{"formula": "PdTi6Sb", "sg": "Pm-3", "case": "Co replacing Pd, 1 in 4", "xc": "PBEsol", "remark": "doubtful: the average over energy may be far from the value at the Fermi level itself, and can even change the other way", "N(E) within ~0.4 eV of E_F [states/eV per atom]": 1.168}